Computed values

1. tetragonal rutile stannic oxide, substitutional ruthenium on the tin site, charge 0, spin 1, about D2h symmetry, nucleus: Sn with 6 O at 2.06 to 2.07 Å, 3.19 Å from the atom with the most spin, mean of 2 alike: HSE06 (remark: the isotropic part lacks core polarization) isotropic component of the tin-119 hyperfine tensor 64.0 MHz, ¹¹⁹Sn dipolar hyperfine coupling T (A∥ = a_iso + 2T) 0.97 MHz